Within HSE, Ca3AsBr3 in Pm-3m is found to have a p-type Fermi surface complexity factor calculated with the HSE06 hybrid functional of 1.8, a minimum effective mass of holes over all directions at the HSE06 level of 0.53 m_0, a largest eigenvalue of the HSE06 hole effective mass tensor of 0.53 m_0, a smallest HSE06-calculated vertical energy distance from the hole band to the next band near the VB edge of 0.00 eV, an assured hole Fermi surface complexity factor (HSE06) of 1.8 and an assured valence-band density of states effective mass at the HSE06 level of 0.77 m_0.

Within HSE, chalcopyrite Ga$_{0.5}$Al$_{0.5}$As is found to have a p-type Fermi surface complexity factor calculated with the HSE06 hybrid functional of 2.0, a minimum effective mass of holes over all directions at the HSE06 level of 0.46 m_0, a largest eigenvalue of the HSE06 hole effective mass tensor of 0.46 m_0, a smallest HSE06-calculated vertical energy distance from the hole band to the next band near the VB edge of 0.00 eV, an assured hole Fermi surface complexity factor (HSE06) of 2.0 and an assured valence-band density of states effective mass at the HSE06 level of 0.73 m_0.

chalcopyrite zinc silicon arsenide was studied in HSE, where its p-type Fermi surface complexity factor calculated with the HSE06 hybrid functional equals 0.9, its minimum effective mass of holes over all directions at the HSE06 level equals 0.28 m_0, its largest eigenvalue of the HSE06 hole effective mass tensor equals 0.42 m_0, its smallest HSE06-calculated vertical energy distance from the hole band to the next band near the VB edge equals 0.05 eV, its assured hole Fermi surface complexity factor (HSE06) equals 0.9 and its assured valence-band density of states effective mass at the HSE06 level equals 0.34 m_0.

Within HSE, wurtzite ZnO in P63mc is found to have a p-type Fermi surface complexity factor calculated with the HSE06 hybrid functional of 1.2, a minimum effective mass of holes over all directions at the HSE06 level of 1.83 m_0, a largest eigenvalue of the HSE06 hole effective mass tensor of 2.62 m_0, a smallest HSE06-calculated vertical energy distance from the hole band to the next band near the VB edge of 0.02 eV, an assured hole Fermi surface complexity factor (HSE06) of 1.2 and an assured valence-band density of states effective mass at the HSE06 level of 2.36 m_0.

Within HSE, Ba$_2$Zn$_3$As$_2$O$_2$ in No. 139 is found to have a p-type Fermi surface complexity factor calculated with the HSE06 hybrid functional of 1.3, a minimum effective mass of holes over all directions at the HSE06 level of 0.30 m_0, a largest eigenvalue of the HSE06 hole effective mass tensor of 3.20 m_0, a smallest HSE06-calculated vertical energy distance from the hole band to the next band near the VB edge of 0.20 eV, an assured hole Fermi surface complexity factor (HSE06) of 1.3 and an assured valence-band density of states effective mass at the HSE06 level of 0.53 m_0.

Within HSE, TlIn$_5$S$_6$ in No. 11 is found to have a p-type Fermi surface complexity factor calculated with the HSE06 hybrid functional of 1.6, a minimum effective mass of holes over all directions at the HSE06 level of 0.34 m_0, a largest eigenvalue of the HSE06 hole effective mass tensor of 2.33 m_0, a smallest HSE06-calculated vertical energy distance from the hole band to the next band near the VB edge of 0.26 eV, an assured hole Fermi surface complexity factor (HSE06) of 1.6 and an assured valence-band density of states effective mass at the HSE06 level of 0.70 m_0.

Sr4Bi2O in I4mm was studied in HSE, where its p-type Fermi surface complexity factor calculated with the HSE06 hybrid functional equals 1.3, its minimum effective mass of holes over all directions at the HSE06 level equals 0.19 m_0, its largest eigenvalue of the HSE06 hole effective mass tensor equals 1.37 m_0, its smallest HSE06-calculated vertical energy distance from the hole band to the next band near the VB edge equals 0.09 eV, its assured hole Fermi surface complexity factor (HSE06) equals 1.3 and its assured valence-band density of states effective mass at the HSE06 level equals 0.32 m_0.

Within HSE, wurtzite ZnSe in P63mc is found to have a p-type Fermi surface complexity factor calculated with the HSE06 hybrid functional of 0.9, a minimum effective mass of holes over all directions at the HSE06 level of 0.69 m_0, a largest eigenvalue of the HSE06 hole effective mass tensor of 1.13 m_0, a smallest HSE06-calculated vertical energy distance from the hole band to the next band near the VB edge of 0.04 eV, an assured hole Fermi surface complexity factor (HSE06) of 0.9 and an assured valence-band density of states effective mass at the HSE06 level of 0.72 m_0.